First-principles data

| formula | symmetry | functional | result |
|---|---|---|---|
| B2 Ir5 Mg2 Ni1 | P4/mbm, no. 127 | r2SCAN meta-GGA | formation energy from the elements -0.43 eV atom⁻¹ |
| Cu1 Mn1 S3 Sr1 | P2₁/m, no. 11 | r2SCAN meta-GGA | free-carrier plasma frequency 1.53 eV; r.m.s. Fermi speed 2.06 ×10⁵ m/s; resistivity–mean free path product (ρλ) 46.8 ×10⁻¹⁶ Ω m²; smallest principal plasma frequency 1.35 eV; maximum plasma energy ħω_p 1.72 eV; resistivity scaling figure of merit ρλ for the best axis 36.7 ×10⁻¹⁶ Ω m² |